SnC6Si (space group No. 38), -2% strain applied along the [010] axis by LDA+SOC → theoretical band gap 0.00 eV
NaNCO (space group No. 8) by r2SCAN+rVV10 → crystallographic density Dx 2.016 g/cm^3, mean NN distance 1.494 Å, unit-cell edge length a 6.497 Å, unit cell dimension b 12.38 Å, c 5.333 Å, ∠(a, c) of the conventional cell 93.00 degrees
GdPdAl (space group P-62m) by LDA → DOS near EF (about ±0.2 eV) 0.659 states/eV per atom, spin polarization P close to the Fermi level 9.61 %, maximum local spin moment 7.243 μB
Sc2CrCu9 (space group No. 123) by PBEsol+SOC → DOS near EF (about ±0.4 eV) 0.657 states/eV per atom, maximum local spin moment 3.394 μB, highest atom-resolved orbital moment mL in absolute value 0.017 μB
Pb2MgS3 (space group No. 139) by MACE-MPA-0 (machine-learned potential) → shear modulus (VRH average) 12.43 GPa, E_VRH 33.12 GPa, C11 75.52 GPa, C12 37.13 GPa, C13 9.75 GPa, C33 48.52 GPa
Zn4S3Te (space group R3m), at 4 GPa by r2SCAN → V/N 20.6 Å^3/atom
Pb4Nb2O9 (space group No. 176) by r2SCAN → E_form -2.05 eV per atom
HfV5Cr2 (space group No. 139) by LDA → DOS near EF (about ±0.2 eV) 1.531 states/eV per atom
La2Ru2GaSi (space group No. 99) by PET-OMat-S (machine-learned potential) → C44 14.44 GPa, Poisson's ratio (Hill) 0.281, longitudinal wave speed cL in a polycrystal 3.649 km/s, polycrystalline transverse sound velocity 2.014 km/s, Debye temperature from elastic wave velocities 237.1 K
Hf3SnSe7Te (space group No. 156), (0001) in-plane biaxial strain of +1.6% by rev-vdW-DF2 (remark: doubtful: the average over energy may be far from the value at the Fermi level itself, and can even change the other way) → DOS near EF (about ±0.4 eV) 0.203 states/eV per atom
1T-SiTe2, +1.5% strain applied along the [11-20] axis by r2SCAN+D3(BJ) → average lateral strain -0.587 %
spinel ZnGa2O4 (space group No. 227) by PBEsol → lowest photon energy hν with α ≥ 10 μm⁻¹ 3.869 eV, 589 nm reflectivity 13.22 %, real refractive index (589 nm) 2.143, optical constant k at λ = 589 nm 0.000, real refractive index (193 nm) 2.378, optical constant k at λ = 193 nm 0.487; vs lab value: refractive index = 1.936 (spinel, single crystal, at 800 nm, ellipsometry)
BaLuAgS2Te (space group No. 63) by PBEsol → average electron effective mass 0.67 m_0
Cs2GeCl5Br (space group I4mm) by PET-MAD-S 1.6 (machine-learned potential) → shear modulus (VRH average) 5.87 GPa, E_VRH 15.09 GPa, C11 21.79 GPa, C12 4.10 GPa, C13 9.38 GPa, C33 16.05 GPa
NbF5 (space group No. 85) by vdW-DF → theoretical band gap 4.74 eV
RbK2Cu3P2 (space group No. 166), +2.25% strain applied along the [11-20] axis by HSE06 (remark: doubtful) → average electron effective mass 0.41 m_0